Simulation summary

Q: What does PBEsol give for Fe13Ni (Amm2) (-0.75% biaxial strain in the (100) plane) (remark: doubtful)?
A: The net magnetization is 0.11 μB/atom.

Q: What does TASK give for ScNi2TaO6 (No. 146)?
A: The net magnetization is 0.00 μB/atom.

Q: What does HSE06 give for TiFe2In (No. 123) (spins up-down-up-down)?
A: The net magnetization is 0.00 μB/atom.

Q: What does HSE06 give for MoIrCo3Ni3 (No. 115)?
A: The net magnetization is 1.34 μB/atom.

Task: estimate the WC result for LaCoSb2 (No. 129).
Answer: net magnetization 0.21 μB/atom

Q: What does r2SCAN give for Fe3Pt2 (No. 194)?
A: The net magnetization is 2.12 μB/atom.

Task: estimate the LDA result for Mn4NiGa5 (P4/mmm) (on the lattice of Mn4NiAl5).
Answer: net magnetization 0.94 μB/atom

Q: What does MVS give for Cr3Al2Ga2 (No. 65)?
A: The net magnetization is 1.31 μB/atom.

Q: What does v2-sregTM give for CrFe5Zn2 (I4/mmm) (remark: doubtful)?
A: The net magnetization is 0.64 μB/atom.

Q: What does r2SCAN give for Co5Cu3 (R-3m)?
A: The net magnetization is 1.13 μB/atom.

Task: estimate the PBEsol result for Hf4Fe4Cu2Rh2AlIn3 (No. 42) (+0.5% biaxial strain in the (001) plane).
Answer: net magnetization 0.00 μB/atom

Task: estimate the PBEsol result for CrBiO3 (No. 221) (remark: not the ground state).
Answer: net magnetization 0.58 μB/atom
In the lab, CrBiO3 (C2/c) shows a saturation moment per atom of 0.01 μB (in a saturating field, approximate weak net moment of antiferromagnet, below 120 K).

Q: What does PBEsol+SOC give for Mg6MnO8 (Fm-3m)?
A: The net magnetization is 0.20 μB/atom.

Task: estimate the r2SCAN result for PtCo5Al6 (No. 65).
Answer: net magnetization 0.20 μB/atom

Task: estimate the HSE06 result for MnNiSi (No. 194) (at 1.5 GPa).
Answer: net magnetization 1.33 μB/atom
In the lab, MnNiSi (phase not stated) at ambient pressure shows a saturation moment per atom of 0.837 μB (4.2 K, at 21.6 kOe).

Task: estimate the PBEsol result for FeCoO4 (No. 44).
Answer: net magnetization 0.10 μB/atom

Q: What does BEEF-vdW give for Mn3Co4Al (No. 65) (Cmmm order with 42% unlike pairs)?
A: The net magnetization is 1.50 μB/atom.

Q: What does r2SCAN give for VAu2 (No. 63) (+2.4% biaxial strain in the (010) plane)?
A: The net magnetization is 0.00 μB/atom.

Q: What does r2SCAN give for Nb6CoPt (Pm-3)?
A: The net magnetization is 0.12 μB/atom.

Task: estimate the PBEsol+SOC result for Rh3Co (Pm-3m) (-1.5% uniaxial strain along [110]).
Answer: net magnetization 0.66 μB/atom

Task: estimate the LDA result for RhCo3 (No. 187) (+0.5% uniaxial strain along [0001]).
Answer: net magnetization 1.30 μB/atom

Q: What does LDA+U give for KMoOsO6 (No. 149) (on the lattice of KCrOsO6)?
A: The net magnetization is 0.23 μB/atom.

Q: What does PBEsol give for CsTmS2 (No. 166) (+2% biaxial strain in the (0001) plane, other dimensions held)?
A: The net magnetization is 0.50 μB/atom.

Q: What does PBEsol give for LiGaMn2O6 (No. 146) (spins ferromagnetic)?
A: The net magnetization is 0.60 μB/atom.

Q: What does SOGGA give for plutonium monosulfide (No. 221)?
A: The net magnetization is 2.88 μB/atom.

Task: estimate the r2SCAN result for WCoFe6 (Fmmm).
Answer: net magnetization 1.76 μB/atom

Task: estimate the PBEsol result for CrAuTe4 (No. 10).
Answer: net magnetization 0.00 μB/atom

Q: What does PBEsol give for YVOSe2 (No. 12) (spins ferromagnetic)?
A: The net magnetization is 0.40 μB/atom.

Task: estimate the PBEsol result for copper thiochromite (No. 141) (+2% biaxial strain in the (001) plane, other dimensions held).
Answer: net magnetization 0.72 μB/atom
Experimentally, unstrained CuCr2S4 (spinel, Fd-3m) has a saturation moment per atom of 0.714 μB (approximate value).

Q: What does AM05 give for Rb2LiCrI6 (P-3m1) (-2.25% biaxial strain in the (0001) plane, other dimensions held)?
A: The net magnetization is 0.30 μB/atom.

Q: What does PBEsol give for VCrFe4Pt18 (No. 139) (-0.8% biaxial strain in the (001) plane) (remark: not the ground state)?
A: The net magnetization is 0.89 μB/atom.

Task: estimate the r2SCAN result for Co2AgCu (No. 166) (spins up-up-down-down).
Answer: net magnetization 0.00 μB/atom